DFT results

When Cu3Au-type Pt<sub>3</sub>Ti is calculated with EAM (force field) (remark: without LO-TO splitting), the highest optical phonon frequency at Γ is 240 cm-1.

When ordered PbS<sub>0.4</sub>Se<sub>0.6</sub> (space group R-3m) is calculated with DFT (PBEsol), the single-crystal elastic constant C33 is 80.24 GPa, the single-crystal elastic constant C44 is 49.07 GPa, the Poisson's ratio (Voigt–Reuss–Hill average) is 0.265, the longitudinal acoustic velocity (polycrystalline average) is 3.463 km/s, the v<sub>t</sub> (polycrystal) is 1.958 km/s and the θ<sub>D</sub>^el is 215.3 K.

We ran PET-OMat-S (machine-learned potential) on SrScIr4 (space group F-43m) and found that its bulk modulus K is 176 GPa.

We ran r2SCAN meta-GGA on Pb<sub>2</sub>CaF<sub>6</sub> (space group Immm) (remark: without LO-TO splitting) and found that its highest optical phonon frequency at Γ is 340 cm-1.

When BiMgLi (space group R-3m) is calculated with r2SCAN meta-GGA (remark: doubtful), the effective mass of electrons is 0.09 m0.

We ran r2SCAN meta-GGA on B<sub>2</sub>AsP (space group P3m1) (2 + 2 superlattice) and found that its ρ is 4.182 g/cm³, its average nearest-neighbour interatomic distance is 1.999 Å, its unit-cell edge length a is 3.279 Å, its c-axis length is 10.88 Å, its average distance between P and its 4 nearest neighbours is 1.995 Å and its average distance between As and its 4 nearest neighbours is 2.043 Å.

When Ti<sub>3</sub>PtTa<sub>2</sub> (space group R-3m) is calculated with HISS, the calculated band gap is 0.00 eV.

When AlAsSiSe (space group P3m1) (+2% uniaxial strain along [11-20]) is calculated with r2SCAN+D3(BJ), the elastic strain energy is 3.209 meV/atom and the σ (uniaxial, tension positive) is 2.125 GPa.